Simulation summary

| formula | symmetry | system | theory | remark | result |
|---|---|---|---|---|---|
| zinc tin bromide ZnSnBr6 | R-3 | - | BLYP | - | elastic-constant Debye temperature T_D 154.1 K |
| niobium molybdenum gallium germanide Nb3Mo3GaGe | R3 | - | DFT (PBEsol) | - | formation energy -0.29 eV atom⁻¹ |
| Rh-Co-Pt-Al compound RhCo2Pt2Al5 | P4/mmm | - | HSE06 hybrid DFT | - | calculated energy gap 0.00 eV |
| CoPt2Ni9 | P4/mmm | - | r2SCAN meta-GGA | - | density of electronic states g(E) within roughly 0.4 eV on either side of the Fermi level 1.104 states/eV per atom; spin polarization P close to the Fermi level -71.66 %; maximum local spin moment 2.049 Bohr magnetons |
| Ti6NbWFe4 | I4/mmm | - | PET-OMat-S (machine-learned potential) | - | modulus of rigidity (Hill average) 64.17 GPa; modulus of elasticity (Hill average) 171.2 GPa; elastic stiffness coefficient c11 256.5 GPa; elastic stiffness coefficient c12 157.5 GPa; elastic stiffness coefficient c13 121.4 GPa; elastic stiffness coefficient c33 242.1 GPa |
| potassium ruthenium oxide KRuO3 | R-3 | - | DFT (PBEsol) | - | volume 14.3 Å³ per atom |
| calcium silver antimonide CaAgSb | Pnma | - | optB88-vdW | - | reflectance at 589 nm 49.20 %; refractive index at 589 nm 4.662; extinction coefficient k at 589 nm 2.157; refractive index at 193 nm 1.253; extinction coefficient k at 193 nm 1.810 |
| PbMg5Se4Te2 | P3m1 | - | r2SCAN meta-GGA | - | formation energy -1.15 eV atom⁻¹ |
| C14H18Br2At2N2 | P-1 | +0.75% [100] uniaxial strain | r2SCAN meta-GGA | doubtful | electron band mass 4.18 mₑ |
| Ni-Al compound Ni5Al3 | P3m1 | - | EAM (force field) | doubtful: it relaxed to a cell whose proportions differ from the given one's by over 8% | bulk elastic modulus 83 GPa |
| Sc3As2Se | P-3m1 | - | SCAN | - | volume 20.5 Å³ per atom |
| BaSrAgAs | F-43m | - | HLE17 | - | electron band mass 0.19 mₑ |